{"compound": "orthorhombic Cu3Te2S", "space_group": "Cmcm", "method": "DFT-HSE06", "magnetization M [μB per atom]": 0.00}
{"compound": "hexagonal TaInS2", "space_group": "P-6m2", "method": "DFT-r2SCAN", "magnetization M [μB per atom]": 0.00}
{"compound": "tetragonal InSc3S6", "space_group": "I4_1/amd", "method": "r2SCAN+rVV10", "magnetization M [μB per atom]": 0.00}
{"compound": "CaYSi2", "space_group": "Pmmn", "method": "r2SCAN+rVV10", "magnetization M [μB per atom]": 0.00}
{"compound": "tetragonal SnAu2Sr2", "space_group": "P4/mbm", "method": "DFT-r2SCAN", "magnetization M [μB per atom]": 0.00}
{"compound": "orthorhombic TaTi3N2", "space_group": "Cmcm", "method": "DFT-r2SCAN", "magnetization M [μB per atom]": 0.00}
{"compound": "tetragonal CrHf5Sb2", "space_group": "I4/mcm", "method": "DFT-r2SCAN", "magnetization M [μB per atom]": 0.00}
{"compound": "bismuthinite (bismuth sulfide)", "method": "r2SCAN+rVV10", "magnetization M [μB per atom]": 0.00}
{"compound": "monoclinic Nb2CuTe4", "space_group": "P2_1/m", "method": "r2SCAN+rVV10", "magnetization M [μB per atom]": 0.00}
{"compound": "Ba2ZnTeO6", "space_group": "R-3m", "method": "HSEsol", "magnetization M [μB per atom]": 0.00}
{"compound": "rhombohedral Au3Cs3As2", "space_group": "R-3m", "method": "r2SCAN+rVV10", "magnetization M [μB per atom]": 0.00}
{"compound": "monoclinic Ni3Te4", "space_group": "C2/m", "method": "DFT-r2SCAN", "magnetization M [μB per atom]": 0.00}
{"compound": "monoclinic InAu8Ag2", "space_group": "C2/m", "method": "DFT-r2SCAN", "magnetization M [μB per atom]": 0.00}
{"compound": "monoclinic Hf4CO", "space_group": "P2_1/c", "method": "DFT-r2SCAN", "magnetization M [μB per atom]": 0.00}
{"compound": "monoclinic Pb2Be2AsP3", "space_group": "C2", "method": "r2SCAN+rVV10", "magnetization M [μB per atom]": 0.00}
{"compound": "Ba2HfTiO6", "space_group": "P4mm", "method": "DFT-r2SCAN", "magnetization M [μB per atom]": 0.00}
{"compound": "Ba4ZrRu3O12", "space_group": "R-3m", "method": "DFT-r2SCAN", "remark": "the magnetic order is undecided", "magnetization M [μB per atom]": 0.00}
{"compound": "SnTe5", "space_group": "P2/m", "method": "r2SCAN+rVV10", "magnetization M [μB per atom]": 0.00}
{"compound": "rhombohedral Al4Rh3", "space_group": "R-3m", "method": "r2SCAN+D4", "magnetization M [μB per atom]": 0.00}
{"compound": "rhombohedral Ti3PdSe6", "space_group": "R-3", "method": "r2SCAN+rVV10", "magnetization M [μB per atom]": 0.00}
{"compound": "hexagonal Mn6ZrGe6", "space_group": "P6/mmm", "method": "DFT-r2SCAN", "magnetization M [μB per atom]": 0.00}
{"compound": "trigonal CoBaTeO6", "space_group": "P312", "method": "DFT-r2SCAN", "remark": "the magnetic order is undecided", "magnetization M [μB per atom]": 0.11}
{"compound": "hexagonal Ir3Ni2Tb", "space_group": "P6/mmm", "method": "DFT-r2SCAN", "remark": "4f moments left out", "magnetization M [μB per atom]": 0.00}
{"compound": "LiTa3O8", "space_group": "C2/c", "method": "r2SCANh", "magnetization M [μB per atom]": 0.00}
{"compound": "tetragonal GaZn2AgO4", "space_group": "I-42m", "method": "DFT-r2SCAN", "magnetization M [μB per atom]": 0.00}
{"compound": "α-strontium aluminate", "method": "r2SCAN+rVV10", "magnetization M [μB per atom]": 0.00}
{"compound": "SrPd6Sn4", "space_group": "P-6m2", "method": "DFT-PBEsol", "magnetization M [μB per atom]": 0.00}
{"compound": "triclinic MnC6H2O4N2·2H2O", "space_group": "P-1", "method": "DFT-r2SCAN", "magnetization M [μB per atom]": 0.00}
{"compound": "orthorhombic IrMo5V6", "space_group": "Immm", "method": "DFT-r2SCAN", "magnetization M [μB per atom]": 0.00}
{"compound": "orthorhombic Pd3Te2", "space_group": "Cmcm", "method": "DFT-r2SCAN", "magnetization M [μB per atom]": 0.00}
{"compound": "orthorhombic RhHoGe", "space_group": "Pnma", "method": "DFT-r2SCAN", "remark": "4f moments left out", "magnetization M [μB per atom]": 0.00}
{"compound": "MgCdTe2", "space_group": "P-4m2", "method": "DFT-HSE06", "magnetization M [μB per atom]": 0.00}